BaCaSb [P4/nmm], (100)-oriented surface, thickness t = 12.3 Å by optB86b-vdW (remark: doubtful: it includes the strain energy of another functional's geometry) -> surface energy 0.57 J/m2
B1 PbSe, substitutional Hf impurity at the Pb site, dopant: Hf, 3.7% by r²SCAN -> net spin moment of the cell 0.000 μB, largest spin moment on one atom 0.000 μB
Cu2ZnSnS4 [I-42m], Lu substituting for Sn, 1 in 4 by r²SCAN -> substitution energy -3.23 eV
CsAlSe2 [C2/c], (001)-oriented surface, thickness t = 11.1 Å by HSE -> ionization energy 5.73 eV
Ca2Zn3InGa4 [C222], substitutional Hf impurity at the Ca site, 1/6 substitution by BLYP -> density of states within about 0.4 eV of the Fermi level 0.279 states/eV per atom
Sc2AlSi2 [P4/mbm], (100)-oriented surface, thickness t = 13.1 Å by r²SCAN+rVV10 -> calculated band gap 0.00 eV
V4O2H7F [P1] by GGA-PBEsol -> shear modulus (Hill average) 27.37 GPa, Young's modulus (Hill average) 71.86 GPa, highest zone-centre vibration of the computed cell 1720 cm⁻¹, largest spin moment on one atom 1.432 μB, Poisson's ratio (Hill average) 0.313, longitudinal speed of sound in a polycrystal 5.520 km/s
Sc4AsSe4 [I4/m], (001)-oriented surface, thickness t = 10.8 Å by BEEF-vdW -> work function 4.07 eV
LaScPd2Ga2, (10-10) thin film, thickness ≈ 12 Å by optPBE-vdW -> density of states within about 0.2 eV of the Fermi level 0.815 states/eV per atom
Zr2Ta3Si4 [P21/c], (010) surface, 10.2 Å film by GGA-PBEsol -> work function 3.70 eV
Ca5MgGa2 [Fmmm] by r²SCAN+SOC -> density of states within about 0.4 eV of the Fermi level 0.827 states/eV per atom
ScTe4, (100) thin film, thickness ≈ 13 Å, S substituted for the outermost Te by SCAN+rVV10 -> calculated band gap 0.00 eV
TaNb3As2P2 [C2] by SevenNet-l3i5 (machine-learned potential) -> shear modulus (Hill average) 88.70 GPa, Young's modulus (Hill average) 227.7 GPa, Poisson's ratio (Hill average) 0.283
YSc2Al6 [P6/mmm] by SG4 -> density of states within about 0.2 eV of the Fermi level 0.385 states/eV per atom
ScPt2In, (110) thin film, thickness ≈ 7 Å, Al substituted for the outermost In by v2-sregTM (remark: doubtful) -> density of states within about 0.2 eV of the Fermi level 0.362 states/eV per atom
Hf2Ni2Ga [P4/mbm], (100) surface, 10.3 Å film by r²SCAN -> mean distance to the nearest neighbour 2.539 Å, distance between the film's outermost nuclei 8.893 Å, shortest distance between two atoms 2.447 Å